Computed values

compound	system	method	remark	¹⁷O C_Q [MHz]
amorphous InGaZnO4 (cooled at 3 K/ps)	O atom (bonded to 1 In, 1 Ga and 2 Zn at 1.85 to 2.21 Å), defect-free, quenched sample 1	r2SCAN with semicore states	such values missed their lab check; a learned potential made the glass	3.22